Calculated properties

PBE gives TiIn (Pm-3m, no. 221) a D_calc of 6.958 g/cc, a ⟨dNN⟩ of 2.933 Å, a length of lattice vector a of 3.386 Å and a smallest separation between any indium atom and another atom of 2.933 Å.

PBEsol gives Ca2HfGeO6 (P4/mmm, no. 123) a D_calc of 5.888 g/cc, a ⟨dNN⟩ of 2.059 Å, a length of lattice vector a of 3.964 Å, a unit cell dimension c of 7.668 Å and a mean distance d_avg of the 6 nearest atoms from the Hf site of 2.002 Å.